First-principles data

Ra3Tc2O7 [I4/mmm] by r2SCAN meta-GGA => splitting between the top valence band and the next same-spin band 0.00 eV
CuB4O7 [Cmcm] by r2SCAN meta-GGA => splitting between the top valence band and the next same-spin band 0.04 eV
rhombohedral F6Fr2KV [R-3m] by r2SCAN+U => splitting between the top valence band and the next same-spin band 0.00 eV
orthorhombic MnO3Te [Pnma] by r2SCAN+U => splitting between the top valence band and the next same-spin band 0.00 eV
rhombohedral AlFeO3 [R-3] by r2SCAN+U => splitting between the top valence band and the next same-spin band 0.00 eV
triclinic FeO6Sr2Te [P-1] by r2SCAN+U => splitting between the top valence band and the next same-spin band 1.36 eV
rhombohedral CoLi2O8Sn3 [R-3m] by r2SCAN+U => splitting between the top valence band and the next same-spin band 0.00 eV
cubic AuCr4GaS8 [F-43m] by r2SCAN meta-GGA => splitting between the top valence band and the next same-spin band 0.00 eV
tetragonal Cs2F6NiS [I4/mmm] by r2SCAN+U => splitting between the top valence band and the next same-spin band 0.00 eV
monoclinic Na2NpSbTe4 [P2/m] by r2SCAN+rVV10 => splitting between the top valence band and the next same-spin band 0.19 eV
monoclinic FeNaNbS3 [P21/m] by r2SCAN meta-GGA => splitting between the top valence band and the next same-spin band 0.06 eV
monoclinic Br6CdKV [C2/c] by r2SCAN+U+rVV10 => splitting between the top valence band and the next same-spin band 0.00 eV
monoclinic Cl7K3Pa [Cm] by r2SCAN+rVV10 => splitting between the top valence band and the next same-spin band 2.15 eV, depth of the opposite-spin valence-band top below the VBM 2.16 eV
NaCeSn2Br8 [P2/m] by r2SCAN+U => splitting between the top valence band and the next same-spin band 0.16 eV, depth of the opposite-spin valence-band top below the VBM 0.16 eV
RbNaPuF6 [P-31c] by r2SCAN meta-GGA => splitting between the top valence band and the next same-spin band 0.00 eV, depth of the opposite-spin valence-band top below the VBM 2.75 eV
tetragonal Cs2NiO2 [I4/mmm] by r2SCAN+U+rVV10 => splitting between the top valence band and the next same-spin band 0.00 eV
rhombohedral B2CaFe2O7 [R32] by r2SCAN+U => splitting between the top valence band and the next same-spin band 0.00 eV
monoclinic Cr2Na2Se6Sn [C2/m] by r2SCAN meta-GGA => splitting between the top valence band and the next same-spin band 0.00 eV
Ga2UBr8 [C2/m] by r2SCAN+rVV10 => splitting between the top valence band and the next same-spin band 0.03 eV, depth of the opposite-spin valence-band top below the VBM 0.40 eV
monoclinic O4PdSb [P2/c] by r2SCAN meta-GGA => splitting between the top valence band and the next same-spin band 0.00 eV
rhombohedral Mg2S8Sc3V [R-3m] by r2SCAN meta-GGA => splitting between the top valence band and the next same-spin band 0.03 eV
monoclinic CaCoF6Li [C2/c] by r2SCAN+U => splitting between the top valence band and the next same-spin band 0.08 eV
triclinic Ca4O11Ti4 [P1] by r2SCAN+U => splitting between the top valence band and the next same-spin band 0.23 eV
monoclinic Co4O8Sr [C2/m] by r2SCAN+U => splitting between the top valence band and the next same-spin band 0.10 eV